First-principles data

Sc$_4$PdGa$_3$ [P4/mmm, No. 123], neutral point defect Sc$_\text{Ga}$ (site 2 of 2), relative to the pure elements, supercell of 32 atoms by SevenNet-0 (machine-learned potential) (remark: doubtful: it relaxed to a cell whose proportions differ from the given one's by over 8%) -> formation energy 1.05 eV
NiAg3In6 [P3m1], neutral In vacancy (next to 5 Ag and 6 In), 30-atom cell, from the pure elements by WC (remark: doubtful: it includes the strain energy of another functional's geometry) -> formation energy 0.76 eV
Ti$_2$Ru$_3$RhAl$_2$ [Pmm2, No. 25], neutral point defect V$_\text{Ru}$ (next to 2 Al and 6 Ti), relative to the pure elements, supercell of 32 atoms by r2SCAN-L (remark: doubtful: it includes the strain energy of another functional's geometry) -> formation energy 2.54 eV
HfZrZn4 [F-43m], neutral Zn vacancy, 24-atom cell, from the pure elements by HSE06 (remark: doubtful: it includes the strain energy of another functional's geometry) -> formation energy 1.76 eV